Task: estimate the HSE06 on r2SCAN geometries result for an O atom (bonded to 2 In and 1 Ga; 3.67 Å from the defect) at interstitial H (charge -1; as a hydroxyl; nearest metals In at 2.6 Å, Zn at 2.7 Å, In at 2.7 Å, Ga at 3.0 Å and Ga at 3.1 Å) in low-density a-InGaZnO4 (ρ = 4.75 g/cm³) (remark: such values missed their lab check; a learned potential made the glass; metals trap two of the electrons, and in HSE06 such forms are almost never as stable as charge +1).
Answer: ¹⁷O C_Q 5.00 MHz